compound; system; theory; remark; result
Ni(CH2CHCH2)2 adsorbed on Ni/Si-terminated NiSi(111) precovered with 5.2 I per nm²; 1.16 nm² cell; rev-vdW-DF2; the layer rearranges into a higher form than its reference, and a lower one may exist; "d_min(Ni–Si), adsorbate Ni to surface Si 2.29 Å; shortest nickel-nickel bond from adsorbate to surface 2.69 Å; d_min(C–Si), adsorbate C to surface Si 1.94 Å; largest C-C bond length inside the adsorbate 1.48 Å; longest intra-adsorbate Ni-C bond length 2.17 Å"
Ni(cyclo[C(CHCH3)CHCHCHCH]) adsorbed on Ni-terminated δ-Ni2Si(100) (axes b < a < c) precovered with 15.3 Si per nm²; A = 1.05 nm²; rev-vdW-DF2; -; "d_min(Ni–Si), adsorbate Ni to surface Si 2.25 Å; d_min(C–Si), adsorbate C to surface Si 1.97 Å; largest C-C bond length inside the adsorbate 1.54 Å; longest intra-adsorbate Ni-C bond length 2.28 Å"